Computed values

We ran DD-PBE0 on HSE06 geometries on In on Si's site next to interstitial Si in diamond cubic Si (Fd-3m) (charge 0, spin 1/2, about Cs symmetry, nucleus: Si with 4 Si at 2.36 to 2.37 Å, 4.35 Å from the atom with the most spin, mean of 2 alike) (remark: probably depends on the cell's size) and found that its net spin on the atom (in its Voronoi cell) is 0.015 electrons.
When Pt at the Si position in alpha-quartz silicon(IV) oxide (P3221) (charge +1, spin 1/2, about C2 symmetry, nucleus: Si with 4 O at 1.60 to 1.62 Å, 5.63 Å from the atom with the most spin, mean of 2 alike) is calculated with PBEsol on HSE06 geometries (remark: the ground state is unsure), the net spin on the atom (in its Voronoi cell) is 0.000 electrons.